Simulation summary

r2SCAN predicts that an In atom (bonded to 5 O and 1 H; to 6 O without the defect; 2.28 Å from the defect) at an O vacancy holding two H (charge +2; as one H on metal and a hydroxyl; the missing O was bonded to 2 In, 1 Ga and 1 Zn; nearest metals Ga at 1.7 Å, Zn at 2.2 Å, In at 2.3 Å, In at 2.3 Å and In at 3.7 Å) in a-InGaZnO4 model prepared by cooling at 270 K/ps (remark: not checked against measurements; a learned potential made the glass; without the cell's charged background, about 0.2 eV higher per unit of positive charge; with the core hole its sign may differ) has an initial-state chemical shift of the In 1s binding energy from its mean in the defect-free film of 0.64 eV and an initial-state In 1s core-level shift (CLS) from the same atom's binding energy in the pristine structure of 0.55 eV.